VNi6Ge(112) surface (P4/mmm), no spin
functional: r2SCAN meta-GGA
electron work function: 4.99 eV

InCrO3(11-20) surface (R3c)
functional: r²SCAN+rVV10
semilocal ionisation potential IP = E_vac − EV: 5.56 eV
depth of the conduction band minimum below the vacuum level in semilocal DFT: 3.76 eV

KLaSiSe4 (P21)
functional: HSE06 hybrid DFT
theoretical smallest direct band-gap energy Eg,dir: 3.13 eV
theoretical band gap with SOC: 2.93 eV

UNi4Cu(110) surface (F-43m)
functional: RPBE
DFT (RPBE) adsorption energy for S*: -2.28 eV

Ti7SnO16 (P1), start: r²SCAN
functional: G0W0@r²SCAN
minimum direct gap from r²SCAN-based G₀W₀: 4.21 eV
ΔEg (direct minus fundamental, G0W0 from r²SCAN): 0.00 eV

InGaN2 (Pmc21), (130) surface
functional: r2SCAN meta-GGA
surface formation energy: 1.65 J m-2

Y4TeS2 (Cmcm)
functional: r²SCAN+rVV10
formation energy per atom: -1.74 eV per atom

HfNF (P21/c)
functional: G0W0@r²SCAN, before the exciton
theoretical Eg (G0W0, no excitonic correction): 4.02 eV